Computed values

When SrCo(PO₄)₂ (C2/m, No. 12) is calculated with r²SCAN+U shifted to the HSE06 gap, the RI (long-wavelength limit) is 2.09, the ε_inf is 4.36, the refractive index at a wavelength of 589 nm is 2.42, the optical anisotropy Δn in the long-wavelength limit is 0.232, the birefringence Δn at 589 nm is 0.646 and the direct-transition absorption onset at α = 1 × 10⁴ cm⁻¹ is 2.33 eV.

We ran r²SCAN on Heusler Pd₂TiAl and found that its ε1 at 633 nm is 1.9 and its imaginary part of the dielectric function at 633 nm is 15.

We ran HSE06 on antifluorite Li2Te (Fm-3m) and found that its theoretical bandgap is 3.20 eV.

We ran r²SCAN+rVV10 on La₈Ir₃Te₄S (R3̄m, No. 166) and found that its minimum lanthanum–iridium bond distance d_min is 2.91 angstrom, its minimum lanthanum–sulfur bond distance d_min is 3.01 angstrom and its minimum lanthanum–tellurium bond distance d_min is 3.25 angstrom.